Calculated properties

HgWN$_2$ [P6$_3$/mmc] by GAM -> ΔH$_f$ 0.69 eV per atom
Sr$_2$Pt$_2$Al [Immm] by PET-OMat-S (machine-learned potential) -> ΔH$_f$ -0.87 eV per atom
AgZrZn$_2$ [P4/mmm] by DFT-HSE06 -> ΔH$_f$ -0.17 eV per atom
V$_2$MoS$_5$Te [P3m1] by SOGGA (remark: doubtful: it includes the strain energy of another functional's geometry) -> ΔH$_f$ -0.84 eV per atom
CaAl$_2$Si$_2$O$_8$ [P-3] by MS0 -> ΔH$_f$ -3.20 eV per atom [measured: CaAl2Si2O8 (triclinic, P-1): formation enthalpy -3.3717 eV/atom (298.15 K)]
YRu [P63/mmc] by MACE-MPA-0 (machine-learned potential) -> ΔH$_f$ -0.18 eV per atom
ordered Zr$_2$Sn$_{0.5}$Ge$_{0.5}$ [Imma] by PET-OMat-S (machine-learned potential) -> ΔH$_f$ -0.54 eV per atom
Zr$_4$MgSn [I422] by PET-OMat-S (machine-learned potential) -> ΔH$_f$ -0.11 eV per atom
Sc$_2$AlTl [Fm-3m] by DFT-PBEsol -> ΔH$_f$ -0.36 eV per atom
Ni$_6$Au$_3$ZnCu$_2$ [C2/m] by mBEEF (remark: doubtful: it includes the strain energy of another functional's geometry) -> ΔH$_f$ -0.03 eV per atom
Mg$_2$AgInSe$_4$ [I-42m] by DFT-HSE06 -> ΔH$_f$ -0.98 eV per atom
LaHfSbO6 [P312] by DFT-PBEsol -> ΔH$_f$ -2.75 eV per atom
ZnInAsSe [R3m] by DFT-HSE06 -> ΔH$_f$ -0.57 eV per atom
BaMn$_2$SbAs [I4mm] by DFT-HSE06 (remark: not the ground state; doubtful: it relaxed to a cell whose proportions differ from the given one's by over 8%) -> ΔH$_f$ -0.77 eV per atom
YRuP [P-62m] by r2SCAN+SOC -> ΔH$_f$ -1.20 eV per atom
TiRuCu2 [P4/mmm] by LAK -> ΔH$_f$ -0.24 eV per atom
TiCoNiAl [Pmmm] by PET-OMat-S (machine-learned potential) -> ΔH$_f$ -0.51 eV per atom
Ca4Mg4Sn3Ge [I4mm] by r2SCAN+SOC -> ΔH$_f$ -0.62 eV per atom
Ca$_4$CdTe$_5$ [I4/mmm] by DFT-r2SCAN -> ΔH$_f$ -1.60 eV per atom
MoCo$_2$Al$_3$ [P4/mmm] by DFT-PBEsol -> ΔH$_f$ -0.43 eV per atom
BaLaSi$_2$ [Cmcm] by DFT-HSE06 -> ΔH$_f$ -0.66 eV per atom
Zn$_2$HgSeTe$_2$ [Cm] by DFT-PBEsol -> ΔH$_f$ -0.37 eV per atom
HfTa$_2$Nb$_3$C$_6$ [P4/mmm] by PET-MAD-S 1.6 (machine-learned potential) -> ΔH$_f$ -0.79 eV per atom
TiNbCo4Al2 [Pmm2] by LAK (remark: doubtful: it includes the strain energy of another functional's geometry) -> ΔH$_f$ 0.01 eV per atom
PdMnO$_2$ [R-3m] by DFT-r2SCAN -> ΔH$_f$ -1.43 eV per atom
In$_4$N$_3$P [I-42m] by MACE-MPA-0 (machine-learned potential) -> ΔH$_f$ 0.04 eV per atom
Cs$_2$K$_2$BeAs$_2$ [R-3m] by TM -> ΔH$_f$ -0.40 eV per atom
PtMo$_2$S$_3$Se$_3$ [P3m1] by PET-OMat-S (machine-learned potential) (remark: doubtful: it includes the strain energy of another functional's geometry) -> ΔH$_f$ -0.40 eV per atom
In$_3$BN$_4$ [P-43m] by PET-OMat-S (machine-learned potential) -> ΔH$_f$ 0.01 eV per atom
PtAl$_6$Si$_2$ [P-62m] by MS-B86bl -> ΔH$_f$ -0.28 eV per atom
In$_2$Sb$_2$Te$_3$Se$_3$ [Pm] by PET-MAD-S 1.6 (machine-learned potential) (remark: doubtful: it includes the strain energy of another functional's geometry) -> ΔH$_f$ -0.35 eV per atom
SrHgF$_4$ [P4/mmm], 1 + 1 superlattice by DFT-r2SCAN -> ΔH$_f$ -2.93 eV per atom